{"compound": "tetragonal ScSiSe", "space_group": "P4/nmm", "method": "PBEsol", "formation energy [eV/atom]": -1.1}
{"compound": "tetragonal CsMnO2", "space_group": "I-42d", "method": "r²SCAN+U", "calculated band gap [eV]": 0.0}
{"compound": "Cs2MgHgBr6", "space_group": "Fm-3m", "system": "(211) surface", "method": "r²SCAN+rVV10", "surface energy [J/m2]": 0.2}
{"compound": "monoclinic Sn4Se3S", "space_group": "Pm", "method": "r²SCAN+rVV10", "magnetic moment [μB/atom]": 0.0}
{"compound": "tetragonal In4Al3P7", "space_group": "I-4m2", "system": "bands: hse06, direction: fastest, kelvin: 300, field: 100, length: 50", "method": "ensemble Monte Carlo (on r²SCAN's valleys corrected by HSE06)", "remark": "with couplings borrowed from higher states", "maximum drift velocity of electrons [10⁷ cm/s]": 1.01, "field at which electrons reach 90% of their maximum velocity [kV/cm]": 62, "fall of the electrons' velocity between the field of its maximum and twice that field [%]": 14, "drift velocity of electrons at 100 kV/cm [10⁷ cm/s]": 1.01, "mean energy of electrons at 100 kV/cm [eV]": 0.141, "mean velocity of electrons over their first 50 nm at 100 kV/cm [10⁷ cm/s]": 1.05}
{"compound": "hexagonal ReAl2", "space_group": "P6222", "method": "r2SCAN", "shear modulus [GPa]": 96, "Young's modulus [GPa]": 247}
{"compound": "tetragonal Sr3RuO5", "space_group": "P4/mbm", "system": "double counting: following, bands: r2scan, kelvin: 600, wavelength: 633", "method": "r²SCAN+DMFT at 600 K with no U on the anions, paramagnetic", "energy of the lowest plasmon by DMFT, for the best-conducting or the mean polarisation [eV]": 1.40}
{"compound": "hexagonal lutetium phosphate", "space_group": "P6222", "method": "G0W0 with spin-orbit coupling", "calculated band gap [eV]": 8.4, "measured": "LuPO4 (I41/amd): band gap 8.27 eV (approximate)"}
{"compound": "monoclinic Cu2GeO3", "space_group": "C2/m", "system": "temperature: 300", "method": "HSE06", "lattice thermal conductivity in its best direction at 300 K by the Boltzmann equation in HSE06 [W/(m K)]": 16.43, "mean lattice thermal conductivity with one isotope of each element at 300 K by the Boltzmann equation in HSE06 [W/(m K)]": 11.20, "share of the heat-carrying phonons' scattering that is by four-phonon collisions at 300 K by the Boltzmann equation in HSE06 [%]": 13.1, "free path beyond which half of the heat is carried at 300 K by the Boltzmann equation in HSE06 [nm]": 48.8, "lattice thermal conductivity along a at 300 K by the Boltzmann equation in HSE06 [W/(m K)]": 10.89, "lattice thermal conductivity along b at 300 K by the Boltzmann equation in HSE06 [W/(m K)]": 16.16}
{"compound": "L12 Mn3Sb", "space_group": "Pm-3m", "method": "r2SCAN", "shear modulus [GPa]": 43, "Young's modulus [GPa]": 106}
{"compound": "orthorhombic Pt5Zn4Ga", "space_group": "Cmmm", "system": "spin-orbit: if heavy", "method": "the Boltzmann equation for a metal (r²SCAN, scaled by Ziman's formula, with PBEsol's spin-orbit correction)", "phonon-limited resistivity at 77 K by Ziman's formula in r2SCAN, with any correction for spin-orbit coupling [μΩ cm]": 1.03}
{"compound": "monoclinic ZnSb2", "space_group": "P21/c", "system": "temperature: 600, bands: hse06, carriers: holes, doping: 19", "method": "perturbation theory (r²SCAN)", "electronic permittivity, as AMSET was given it": 13.9}